BaIr$_{2}$GaAl intermetallic (P4/nmm) by r²SCAN+rVV10 -> elastic shear modulus 23 GPa, elastic modulus 53 GPa
potassium silver phosphide (K$_{2}$AgP) (Cmcm) by r²SCAN+rVV10 -> elastic shear modulus 14 GPa, elastic modulus 36 GPa
Ca14Ac7P6NI28 (P3) by r2SCAN meta-GGA -> elastic shear modulus 7 GPa, elastic modulus 18 GPa
Mg3Sc5N7 (R3m) by r2SCAN meta-GGA -> elastic shear modulus 108 GPa, elastic modulus 263 GPa
zirconium carbide (Zr$_{3}$C$_{2}$) (P$\bar{3}$m1) by r²SCAN+rVV10 -> elastic shear modulus 56 GPa, elastic modulus 150 GPa
potassium hafnium molybdenum oxide (K$_{8}$HfMo$_{6}$O$_{24}$) (P2$_{1}$/c) by r2SCAN meta-GGA -> elastic shear modulus 14 GPa, elastic modulus 36 GPa
Sr5Ru3H16 (R3m) by r2SCAN meta-GGA -> elastic shear modulus 34 GPa, elastic modulus 85 GPa
strontium calcium tantalum oxide (Sr$_{3}$CaTa$_{2}$O$_{9}$) (P2$_{1}$/c) by r2SCAN meta-GGA -> elastic shear modulus 74 GPa, elastic modulus 189 GPa
Li2Sr3B26 (Pbam) by r2SCAN meta-GGA -> elastic shear modulus 116 GPa, elastic modulus 277 GPa
calcium tellurate (CaTeO$_{4}$) (Pbcn) by r2SCAN meta-GGA -> elastic shear modulus 44 GPa, elastic modulus 115 GPa
lithium orthozirconate (Li$_{4}$ZrO$_{4}$) (Cmcm) by r2SCAN meta-GGA -> elastic shear modulus 41 GPa, elastic modulus 104 GPa
Lu$_{3}$Ti$_{2}$Pt$_{3}$ intermetallic (P6$_{3}$/mcm) by r2SCAN meta-GGA -> elastic shear modulus 38 GPa, elastic modulus 102 GPa
Sn2Ta2O7 (P2/c) by r2SCAN meta-GGA -> elastic shear modulus 22 GPa, elastic modulus 55 GPa
WCo3Ge4 (R3) by r2SCAN meta-GGA -> elastic shear modulus 64 GPa, elastic modulus 170 GPa
zinc molybdenum oxide (ZnMo$_{2}$O$_{7}$) (P2$_{1}$/c) by r2SCAN meta-GGA -> elastic shear modulus 16 GPa, elastic modulus 39 GPa
FrLiAl$_{4}$Sb$_{2}$Te$_{4}$ (C2) by r²SCAN+D4 -> elastic shear modulus 16 GPa, elastic modulus 41 GPa